Crystal & Space group & System & Functional & Remark & Result \\
\hline
rutile-structured TiO$_2$ with 2 aluminum substituted for titanium and 1 missing oxygen atom per 16 formula units & - & lowest arrangement found, (001) film clamped to the lattice of RuO2, space group Fmm2, the ideal rutile cell's axes a ≤ b & r²SCAN+rVV10 & not checked against measurements; the rutile cell can't hold a distortion that may lower it; functionals disagree on whether it's polar; the cell is polar, so this may be a frozen ferroelectric's response; undoped rutile TiO2 comes out much too soft; includes local shifts around the defects & ionic polarization calculated from formal charges 7.4 μC/cm² \\
SnCl$_4$⁺ + NH$_3$ + 2e⁻ channel in electron ionization of gas-phase SnCl$_4$(NH$_3$) & - & - & PBE0-D3(BJ)//ωB97X-D3(BJ) & not checked against measurements & 0 K thermochemical threshold energy 11.69 eV \\
the gas-phase reaction Lu(OEt)3 → LuH(OEt)2 + MeCHO & - & - & PBE0-D3(BJ) & - & absolute value of the TS imaginary frequency 205 cm-1; C-H distance of the breaking bond at the TS 2.712 Å; Lu-O distance of the breaking bond at the TS 2.276 Å; d(Lu-H) of the forming bond in the transition state 1.994 Å \\
HCOOH(ads) → HCOO(ads) + H(ads) on Mo(110) at a CH$_2$CHCH$_2$ precoverage of 2.7 nm⁻² & - & 1.12 nm² cell & rev-vdW-DF2 & not checked against measurements & reaction energy relative to isolated adsorbed species, without coadsorbate interactions -1.47 eV \\
Sc-doped orthorhombic Pbcn HfO$_2$ with 12.5% of cation sites doped and charge-compensating O vacancies on 3.12% of O sites & - & stress-free, one quasi-random Hf28Sc4O62 cell & r²SCAN+rVV10 & not checked against measurements & min(a$_{pc}$, b$_{pc}$, c$_{pc}$) 4.940 Å; intermediate axis length of the pseudocubic unit cell 5.192 Å; longest pseudocubic axis 5.623 Å \\
perovskite-type LaAlO$_3$ & - & (111) film at -2% biaxial strain, space group C2/m, pseudocubic axes a ≤ b ≤ c & PBEsol on r²SCAN+rVV10 geometries & not checked against measurements; its symmetry isn't settled & average oxygen Born charge along a -2.44 e; mean Born effective charge Z*$_{bb}$ of O -2.46 e; ⟨Z*$_{cc}$⟩ of O -2.46 e \\
amorphous InZnO_x (In/Zn = 1/5) & - & O atom (bonded to 4 Zn; 3.81 Å from the defect) at interstitial H (charge +1; as a hydroxyl; nearest metals Zn at 2.4 Å, In at 2.8 Å, Zn at 2.8 Å, Zn at 2.8 Å and In at 2.9 Å) & DFT (r2SCAN) & such values missed their lab check; a learned potential made the glass; includes a lasting rearrangement of the glass & oxygen-17 quadrupolar coupling C_Q -3.07 MHz; quadrupolar asymmetry parameter η$_Q$ 0.39 \\
wurtzite beryllia & - & point defect H$_{\mathrm{i}}$, in the lowest form on its migration path & hybrid DFT (HSE06) & a rival form or path lies close; not checked against measurements & minimum eigenvalue of the elastic dipole tensor P(q = +1), electron chemical potential at the VBM (positive for a defect that expands the host) 3.3 eV; P$_2$ (principal elastic dipole components ordered P$_1$ ≤ P$_2$ ≤ P$_3$, positive = expansive), q = +1, E$_F$ = E$_{VBM}$ 3.3 eV; largest principal elastic dipole component, q = +1, Fermi level referenced to and set at the VBM (positive sign for lattice dilation) 12.9 eV \\
low-density amorphous structure of InGaZnO$_4$ at 4.75 grams per cubic centimetre & - & O atom (neighbours Zn at 1.95 Å (which has 3 O), Zn at 2.09 Å (3 O), In at 2.15 Å (5 O), In at 2.18 Å (5 O); 2.77 Å from the defect) at an O vacancy holding one H (charge -1; as H on metal; the missing O was bonded to 1 In and 3 Zn; nearest metals Zn at 1.7 Å, In at 2.0 Å, Zn at 2.3 Å, Zn at 3.1 Å and Zn at 3.2 Å) & DFT (r2SCAN) & such values missed their lab check; a learned potential made the glass; it may ionize in a larger cell; metals trap two of the electrons, and in HSE06 such forms are almost never as stable as charge +1; the sign means little, as η is near 1 & oxygen-17 quadrupolar coupling C_Q -2.03 MHz; quadrupolar asymmetry parameter η$_Q$ 0.97 \\
electron-impact cracking of OsOF gas to OsF⁺ + O + 2e⁻ & - & - & B2GP-PLYP-D3(BJ)//ωB97X-D3(BJ) & not checked against measurements & 0 K thermochemical threshold energy 15.12 eV \\
gaseous GeMeBr3 & - & name: tribromo(methyl)germane & ωB97M-V//ωB97X-D3(BJ) & - & E(cation//cation) − E(cation//neutral) -0.72 eV; energy change of the anion on relaxation from the neutral geometry -1.30 eV \\
diamond cubic Si & Fd-3m & B on Si's site next to a vacancy of Si, net spin 0 μB at charge +1 and 1 μB at charge 0 & DFT (r2SCAN) & - & offset ΔQ of the potential energy curve minima for charge states +1 and 0 3.04 amu^½ Å; largest atom displacement on changing charge state, +1/0 0.30 Å \\
wurtzite AlN with Zn on 4.17% of the cation sites and Si on 4.17% of the cation sites & - & stress-free, one quasi-random Al44Zn2Si2N48 cell & hybrid DFT (HSE06) & the same calculation in r2SCAN+rVV10 missed its lab check & electromechanical coupling coefficient k_t² 6.4 % \\
SiO$_2$ on the polar planes of SiC (4H polytype, model 2) & - & Si atom (bonded to 4 C at 1.85 to 1.88 Å; 1.8 Å from the defect's centre; 1.4 Å into the 4H-SiC from the interface at the C face (000-1) of 4H-SiC) at a C dangling bond (backed by three Si) (charge 0; spin moment 1 μB; 1.0 Å into the 4H-SiC from the interface at the C face (000-1) of 4H-SiC) in a stack & HSE06 ΔSCF & atoms' shifts narrowly missed their lab check; one small model of the interface; the mean of any spin-split line; the frozen core made Si's shifts 12% too large in test molecules & ΔE$_B$(Si 2p) relative to the same atom in the defect-free system -0.04 eV \\
a-InGaZnO (In:Ga:Zn = 5:1:6) & - & O atom (bonded to 1 In and 3 Zn at 1.98 to 2.17 Å), defect-free, quenched sample 2 & DFT (r2SCAN) & such values missed their lab check; a learned potential made the glass & oxygen-17 quadrupolar coupling C_Q -5.00 MHz; quadrupolar asymmetry parameter η$_Q$ 0.23 \\
[Sr(C$_5$H$_7$O$_2$)(H$_2$O)$_6$]⁺(aq) & - & dodecahedral, singlet, ligand bound by 2 carbonyl O; ligand, in any protonation state: acetylacetonate & ωB97M-V/SMD//B3LYP-D4 with no outer waters & - & E$_{HOMO}$ -8.457 eV; ε$_{LUMO}$ (orbital may be diffuse) 0.349 eV; continuum solvation free energy ΔG$_{solv}$ -307.1 kJ/mol; dipole moment relative to the centre of mass 13.54 D \\